First-principles data

r²SCAN predicts that intermetallic Ba2MgAgAl4 (C2/m) has a density ρ of 3.748 g/cm³, an average nearest-neighbor distance of 2.911 angstrom, a unit-cell edge length a of 12.78 angstrom, a b of 4.565 angstrom, a cell parameter along the c axis of 8.017 angstrom and a conventional-cell β of 102.9 degrees. r²SCAN predicts that ordered CdTe0.75Se0.25 (P-43m) has a density ρ of 5.631 g/cm³, an average nearest-neighbor distance of 2.746 angstrom, a unit-cell edge length a of 6.453 angstrom, a mean interatomic distance between selenium and its 4 nearest neighbouring atoms of 2.696 angstrom and a mean interatomic distance between tellurium and its 4 nearest neighbouring atoms of 2.829 angstrom. r²SCAN predicts that SnSiCo6Ge4 (P6/mmm) has a density ρ of 7.965 g/cm³, an average nearest-neighbor distance of 2.408 angstrom, a unit-cell edge length a of 4.998 angstrom, a cell parameter along the c axis of 7.621 angstrom, a mean interatomic distance between tin and its 6 nearest neighbouring atoms of 2.499 angstrom and a mean interatomic distance between silicon and its 6 nearest neighbouring atoms of 2.499 angstrom. PBEsol gives ordered FeCo2Si0.25Ge0.75 (Pm-3m) a density ρ of 8.799 g/cm³, an average nearest-neighbor distance of 2.417 angstrom, a unit-cell edge length a of 5.621 angstrom, a mean interatomic distance between germanium and its 8 nearest neighbouring atoms of 2.445 angstrom and a mean interatomic distance between silicon and its 8 nearest neighbouring atoms of 2.401 angstrom.